Task: estimate the rev-vdW-DF2//r2SCAN+rVV10 result for the etch step (*O)SiF3 + CF4(g) → *OCF3 + SiF4(g) (CF4 breaking the last Si-O back bond; once the site has reacted with 2 HF) on α-cristobalite SiO2(101) with 4.9 single silanols per nm² (1.63 nm² cell) (remark: r2SCAN+rVV10 missed its lab check on barriers).
Answer: intrinsic activation barrier (referenced to the adsorbed reactants) 2.95 eV, barrier height relative to the separated reactants 2.80 eV, reverse barrier from the adsorbed products 2.93 eV and largest forward energy span between any two states of the reaction profile, including desorption 2.95 eV

Task: estimate the harmonic transition-state theory on optB88-vdW//rev-vdW-DF2 result for the reaction Ru(EtCp)(dmpd)* → Ru(EtCp)* + dmpd* on Ru(0001) precovered with 0.6 (EtCp) per nm² (1.59 nm² cell, dmpd: 2,4-dimethylpentadienyl) (remark: the same calculation in rev-vdW-DF2 missed its lab check on clean surfaces' barriers; any barrier to entering the layer is left out; only an estimate, as no saddle converged; may be too fast, as any rise to the separated fragments isn't counted).
Answer: log10 γ (reaction probability per gas-phase collision with the surface, no blocking by the layer, 300 °C) 0.0

Q: What does r2SCAN-D4//PBE0-D3(BJ) give for the gas-phase reaction Rh(hfac)(cod) + H2 → RhH(cod) + Hhfac (cod: 1,5-cyclooctadiene, hfac: hexafluoroacetylacetonato) (remark: not checked against measurements)?
A: The reaction enthalpy change, ΔH$_{rxn}$ (298 K) is 210.7 kJ/mol.

Q: What does PBEsol give for charge-compensated Gd/Ga co-doped polar orthorhombic ZrO$_2$ (Pca2_1) with Gd on 3.12% and Ga on 3.12% of cation sites and vacancies on 1.56% of O sites (unstressed, one Zr$_{30}$GdGaO$_{63}$ special quasi-random structure, single-domain, long axis labelled 1, positive 3 along the polarization relative to the fluorite parent phase) (remark: not checked against measurements)?
A: The piezoelectric coefficient d$_{33}$ is -2.0 pm/V, the piezoelectric coefficient d$_{31}$ is -0.7 pm/V, the piezoelectric coefficient d$_{32}$ is -3.3 pm/V, the piezoelectric coefficient d$_{15}$ is -1.5 pm/V, the piezoelectric coefficient d$_{24}$ is 13.0 pm/V and the effective piezoelectric coefficient d33,f of a clamped film along c is -3.39 pm/V.

Q: What does HSE06 on r2SCAN geometries give for an In atom (neighbours O at 2.05, 2.13, 2.13, 2.28 and 2.28 Å; nearest metal In at 3.21 Å; 5.41 Å from the defect) at an O vacancy (charge +1; the missing O was bonded to 3 In; nearest metals In at 1.9 Å, In at 2.0 Å, In at 2.9 Å, In at 3.6 Å and In at 3.7 Å) in am-In$_2$O$_3$ (remark: not checked against measurements; a learned potential made the glass; it may ionize in a larger cell; this method's Ga and In couplings were 30 to 70% too small in two measured radicals; the isotropic part lacks core polarization; this form is never the stable one in HSE06)?
A: The ¹¹⁵In isotropic hyperfine coupling constant is 73.5 MHz, the ¹¹⁵In HFCC (smallest-magnitude principal component) is 72.3 MHz, the second-strongest principal hyperfine coupling to the indium-115 nucleus is 72.4 MHz and the ¹¹⁵In A-tensor principal value (largest by absolute value) is 75.8 MHz.

Task: estimate the r2SCAN+rVV10 result for tetragonal ZrO$_2$ (P42/nmc) doped with nitrogen on 6.25% of the anion sites, charge-balanced by oxygen vacancies on 3.12% of the O sites (Zr$_{32}$O$_{58}$N$_4$ periodic cell, no epitaxial constraint, relaxed lattice).
Answer: volume per cation site 33.40 Å^3

Task: estimate the PBEsol on r2SCAN+rVV10 geometries result for a short-circuited metal-insulator-metal stack (metal: Pt(111), insulator: wurtzite Al$_{0.67}$Sc$_{0.33}$N(0001)) (8 cation planes thick, ordered alloy with zigzag chains of the rarer cation, fcc Pt strained to fit the film, abrupt single-domain model, with 1/3 N added for each outermost cation at its top interface, polarized away from the top interface) (remark: not checked against measurements).
Answer: top-interface CBO shift from the stoichiometric-interface value 0.35 eV

Task: estimate the CCSD(T)//ωB97X-D3(BJ) result for gaseous Li(O2CH) (name: (formato)lithium) (remark: not checked against measurements; more diffuse functions might bind the anion more).
Answer: adiabatic electron affinity 0.21 eV and vertical detachment energy of the anion 0.24 eV

Task: estimate the r²SCAN result for interstitial H near the interface of amorphous Al2O3 on amorphous In3GaZn2O8 (2.1 Å into the amorphous In3GaZn2O8 from interface 1, bonded to 1 O at charge +1, bonded to 1 In + 1 Zn at charge -1) (remark: one site in one model; one charge is only metastable; includes a wider rearrangement of the stack; the same calculation in HSE06 missed its lab check).
Answer: E$_t$ − E$_v$ (+1/-1), a-In$_3$GaZn$_2$O$_8$ 2.44 eV

Task: estimate the r2SCAN ΔSCF on r2SCAN+rVV10 geometries result for a Hf atom (in C12H33HfN4; bonded to 4 N, and to 2 O of the surface) of reacted Hf(NEtMe)4 (turned into C12H33HfN4 (with H from the slab, on O and Zr)) on hydroxylated m-ZrO$_2$(-111) at a bridging OH coverage of 4.5 nm⁻² (adsorbed at an areal density of 0.75/nm²) (remark: not checked against measurements; other products may be lower; less sure for a transition metal in a compound).
Answer: ΔBE(Hf 4f7/2) vs. Hf bonded to 4 N in Hf(NEtMe)4(g) 0.56 eV, initial-state part of the Hf 4f7/2 shift (relative to Hf bonded to 4 N in gaseous Hf(NEtMe)4) 1.48 eV and final-state (screening) part of the Hf 4f7/2 shift (relative to Hf bonded to 4 N in gaseous Hf(NEtMe)4) -0.92 eV

Task: estimate the ωB97X-D3(BJ) result for the gas-phase protolysis NiCp2 + N2H4 → Ni(NH2NH)Cp + CpH.
Answer: Ni-N bond length in the first product (bond formed by the reaction) 1.85 Å, Ni–N Mayer bond order in the first product (new bond) 1.48, Hirshfeld atomic charge of nickel in product 1 0.10 e, length of the newly formed H–C bond in the second product 1.11 Å and Mayer bond order (MBO) of the newly formed H–C bond in the second product 0.92

Q: What does optB88-vdW//r2SCAN+rVV10 give for the reaction [C2H5O]* + MoO2Cl2 → Cl* + [C2H5O]MoO2Cl at a full inhibitor layer of ethanol (bound by EtOH → C2H5O* + ½ H2; 4.7 per nm²) on Cu (111), bare (simulation cell cross-section 1.48 nm²) (remark: not checked against measurements)?
A: The reaction energy before product desorption, relative to the separated reactants is -1.22 eV and the net reaction energy with reactants and products at infinite separation is -0.62 eV.